First-principles data

compound, space group, system, functional, remark, defect formation energy [eV]
Sn2Ge6Se7Te, No. 6, "neutral missing Ge atom (V(Ge)) (site 3 of 6), 32-atom host supercell, chemical potentials taken from the elemental phases", r2SCAN+rVV10+SOC, doubtful: it includes the strain energy of another functional's geometry, 1.87
Mg2Cd4S3Se3, P3m1, "neutral S vacancy (next to 3 Cd and 1 Mg), 36-atom cell, from the pure elements", r2SCAN+D4, -, 3.68
TiRhAl5, No. 123, "neutral missing Ti atom (V(Ti)), 28-atom host supercell, chemical potentials taken from the elemental phases", HSE06, doubtful: it includes the strain energy of another functional's geometry, 1.53
Cd7STe6, No. 160, "neutral missing Te atom (V(Te)) (site 5 of 6), 42-atom host supercell, chemical potentials taken from the elemental phases", TM, doubtful: it includes the strain energy of another functional's geometry, 2.61